La2TiRh4Si3 (P-4m2) / r²SCAN / mean Bader basin volume V_Bader of La 20.3 Å^3 / mean Bader basin volume V_Bader of Ti 11.0 Å^3 / mean Bader basin volume V_Bader of Rh 20.7 Å^3 / mean Bader basin volume V_Bader of Si 14.9 Å^3
Au2Ba3Zn (P4/mmm) / r²SCAN / bulk resistivity times mean free path along the axis where the product is largest 16.8 ×10⁻¹⁶ Ω m²
miguelromeroite (Mn5(HAsO4)2(AsO4)2·4H2O) / HSE06 / calculated electronic band gap 3.74 eV
C14H20CoSi2 (P21) / r²SCAN+rVV10 / 44 component of the elastic stiffness tensor in Voigt notation 4.7 GPa / 55 component of the elastic stiffness tensor in Voigt notation 5.0 GPa / 66 component of the elastic stiffness tensor in Voigt notation 8.8 GPa / 15 component of the elastic stiffness tensor in Voigt notation -1.0 GPa / 25 component of the elastic stiffness tensor in Voigt notation 0.5 GPa / 35 component of the elastic stiffness tensor in Voigt notation 0.5 GPa
CrMg6O8Zn (P4/mmm) / r²SCAN+U / Bader partial charge averaged over Mg sites 1.75 e / Bader partial charge averaged over Zn sites 1.28 e / Bader partial charge averaged over Cr sites 1.41 e / Bader partial charge averaged over O sites -1.65 e
Ag2Br8Th (C2/m) / r²SCAN+rVV10 / energy above hull (E_hull) 84 meV per atom / E_coh 3.21 eV per atom / mass per unit volume 4.79 g cm⁻³ / formation energy with SOC -0.980 eV per atom
MoNb2Ta2Ti4 (P-1) / r²SCAN / interband imaginary permittivity ε″ at 3 eV 18 / interband imaginary permittivity ε″ at 5 eV 13
CaNiFeO(PO4)2 (Pnma) / r²SCAN+U / saturation magnetic polarisation Js 0.28 T
C2H6S2 (P21/c) / r²SCAN+rVV10 shifted to the HSE06 gap / direct absorption onset at α = 1 μm⁻¹ 5.08 eV / calculated absorption onset energy minus bandgap 0.20 eV / direct absorption onset at α = 10 μm⁻¹ 5.34 eV / absorption coefficient at 589 nm from direct transitions 0.00 per μm / ideal solar cell efficiency η (thickness L = 0.5 μm, direct absorption) 0.0 %
AgBa6Pd2 (P-31m) / r²SCAN / reflectivity (450 nm) 32 % / reflectivity (550 nm) 47 % / reflectivity (633 nm) 60 % / reflectivity (650 nm) 60 %
IrLaO6Y (P-31c) / r²SCAN / magnetization M 0.00 μB/atom
O2Ru (C2/m) / r²SCAN / bulk modulus B 181 GPa [experimental value: O2Ru (phase not stated): bulk modulus = 270 GPa (isothermal)]
Be13Eu (Fm-3c) / r²SCAN / ratio of absorption cross-section to particle volume for a small sphere suspended in water at wavelengths of 400 to 700 nm 17 μm²/μm³ / ratio of absorption cross-section to particle volume for a small sphere suspended in water at wavelengths of 700 to 1350 nm 5.4 μm²/μm³
Al3Hf3Pd2Pt (P-6) / r²SCAN / mean Bader basin volume V_Bader of Hf 14.1 Å^3 / mean Bader basin volume V_Bader of Pd 27.2 Å^3 / mean Bader basin volume V_Bader of Pt 28.9 Å^3 / mean Bader basin volume V_Bader of Al 10.1 Å^3
GaHfIr4Zn2 (P4/mmm) / r²SCAN / bulk modulus B 237 GPa
I8Mn2Pb (C2/m) / r²SCAN+U+rVV10 / energy above hull (E_hull) 127 meV per atom / mass per unit volume 4.50 g cm⁻³ / formation energy with SOC -0.503 eV per atom
MgCuAl (Imma) / r²SCAN / interband imaginary permittivity ε″ at 0.5 eV 38 / interband imaginary permittivity ε″ at 0.75 eV 58 / interband imaginary permittivity ε″ at 1 eV 64 / interband imaginary permittivity ε″ at 1.25 eV 50 / interband imaginary permittivity ε″ at 1.5 eV 51 / interband imaginary permittivity ε″ at 2 eV 32
Y3Ni6Al2 (Im-3m) / r²SCAN / rigidity modulus 56.6 GPa / E 145 GPa / Poisson coefficient 0.28 / mass per unit volume 6.38 g cm⁻³ / inverse volume compressibility 110 GPa / universal anisotropy factor AU 0.35
BaGeIn2Pt (I4mm) / r²SCAN / 11 component of the elastic stiffness tensor in Voigt notation 102 GPa / 12 component of the elastic stiffness tensor in Voigt notation 34.6 GPa / 13 component of the elastic stiffness tensor in Voigt notation 53.9 GPa / 33 component of the elastic stiffness tensor in Voigt notation 115 GPa / 44 component of the elastic stiffness tensor in Voigt notation 30.8 GPa / 66 component of the elastic stiffness tensor in Voigt notation 31.2 GPa
Ga2IrSc5 (I4/mcm), 193Ir Mössbauer spectrum / r²SCAN / chemical isomer shift of Ir relative to iridium metal 1.90 mm/s
O6TaV2 (Amm2) / r²SCAN+U / 11 component of the elastic stiffness tensor in Voigt notation 414 GPa / 12 component of the elastic stiffness tensor in Voigt notation 155 GPa / 13 component of the elastic stiffness tensor in Voigt notation 147 GPa / 22 component of the elastic stiffness tensor in Voigt notation 465 GPa / 23 component of the elastic stiffness tensor in Voigt notation 51.5 GPa / 33 component of the elastic stiffness tensor in Voigt notation 368 GPa
Zn3Sb2(NH3)12S8·2NH3 (P-1) / r²SCAN+rVV10 / 11 component of the elastic stiffness tensor in Voigt notation 16.9 GPa / 12 component of the elastic stiffness tensor in Voigt notation 12.4 GPa / 13 component of the elastic stiffness tensor in Voigt notation 10.6 GPa / 22 component of the elastic stiffness tensor in Voigt notation 23.5 GPa / 23 component of the elastic stiffness tensor in Voigt notation 13.6 GPa / 33 component of the elastic stiffness tensor in Voigt notation 29.8 GPa
AgBr3KRb (P21/m) / r²SCAN+rVV10 shifted to the HSE06 gap / n(589 nm) at 33° from c 1.73 / refractive index at 589 nm for light polarized at 21° to a 1.75 / RI at 589 nm (along b) 1.75
Ca2MnPd5Cu2 (P4/mbm) / r²SCAN / mean Bader basin volume V_Bader of Ca 12.6 Å^3 / mean Bader basin volume V_Bader of Mn 13.6 Å^3 / mean Bader basin volume V_Bader of Pd 20.8 Å^3 / mean Bader basin volume V_Bader of Cu 13.1 Å^3
CdCl8Na2U (P2/m) / r²SCAN+U / principal EFG component Vzz at the Na site 0.52 ×10²¹ V/m² / ηQ(Na) 0.19 / unsigned quadrupole coupling constant (QCC) of Na 1.32 MHz / position of the highest-frequency peak in the sodium NQR spectrum 0.662 MHz / principal EFG component Vzz at the Cd site -16.9 ×10²¹ V/m² / ηQ(Cd) 0.22
CuP4Se3Cl (P21/c) / r²SCAN+rVV10 / mean Bader basin volume V_Bader of Cu 13.8 Å^3 / mean Bader basin volume V_Bader of P 20.3 Å^3 / mean Bader basin volume V_Bader of Se 31.2 Å^3 / mean Bader basin volume V_Bader of Cl 27.4 Å^3
B2La3N4 (Immm) / r²SCAN / La-5d N(EF) per eV per La atom 0.20 / La-4f N(EF) per eV per La atom 0.031 / B-2p N(EF) per eV per B atom 0.069 / N-2p N(EF) per eV per N atom 0.042
beta-Br2Ga / r²SCAN+rVV10 / distance between the nearest gallium and bromine atoms 2.34 Å
La4Au3Ge (Pmm2) / r²SCAN / saturation magnetic polarisation Js 0.015 T / spin polarization P at the Fermi energy 2 %
NaU(SO4)2·H2O (P3221) / r²SCAN+U shifted to the HSE06 gap / direct absorption onset at α = 1 μm⁻¹ 3.45 eV / calculated absorption onset energy minus bandgap 0.05 eV / direct absorption onset at α = 10 μm⁻¹ 4.78 eV / absorption coefficient at 589 nm from direct transitions 0.00 per μm / ideal solar cell efficiency η (thickness L = 0.5 μm, direct absorption) 1.2 %
Rb2Ti(IO3)6 (R-3) / r²SCAN / energy above hull (E_hull) 0.0 meV per atom / E_coh 3.31 eV per atom / mass per unit volume 4.83 g cm⁻³ / formation energy with SOC -0.890 eV per atom
Sc2Ag2Al (Cmmm) / r²SCAN / hyperbolic window width 0.00 eV / mean imaginary part of the interband dielectric function from 800 to 2500 nm 43